Crystal & Case & Method & Remark & Electron-impact TICS at 12 eV [Å²] & Electron-impact TICS at 15 eV [Å²] & Electron-impact TICS at 20 eV [Å²] & Electron-impact TICS at 30 eV [Å²] & Electron-impact TICS at 50 eV [Å²] & Electron-impact TICS at 70 eV [Å²] \\
\hline
gaseous Al(OEt)3 & name: triethoxoaluminium & binary-encounter-Bethe (BEB) theory on G0W0 levels//ωB97X-D3(BJ) & not checked against measurements & 0.569 & 2.69 & 8.13 & 16.4 & 23.6 & 25.4 \\
gaseous CFClBr2 & name: dibromochlorofluoromethane & binary-encounter-Bethe (BEB) theory on G0W0 levels//ωB97X-D3(BJ) & not checked against measurements & 0.308 & 2.16 & 5.32 & 9.69 & 13.2 & 13.9 \\
gaseous NbCl5(NCMe) & name: (acetonitrile)pentachloroniobium & binary-encounter-Bethe (BEB) theory on Hartree-Fock orbitals with an ωB97M-V threshold & not checked against measurements & 0.247 & 2.71 & 8.59 & 16.7 & 23.4 & 24.8 \\
gaseous BCl3 & name: boron trichloride & binary-encounter-Bethe (BEB) theory on G0W0 levels//ωB97X-D3(BJ) & not checked against measurements & 0.0145 & 1.16 & 3.95 & 7.81 & 10.9 & 11.4 \\